Computed values

We ran r²SCAN on r²SCAN+rVV10 geometries on a substrate-free Hf0.5Zr0.5O2 film with a thickness of 5 cation layers, cut parallel to the (111) plane of the polar Pca21 crystal (spontaneous polarization along c, Hf/Zr/Hf/Zr plane sequence, 2 OH⁻/45 Å² added to the + face, 2 H⁺/45 Å² to the − face) (remark: not checked against measurements; sensitive to the arrangement of H) and found that its vacuum level at the polarization's positive face minus that at its negative face is 0.05 eV.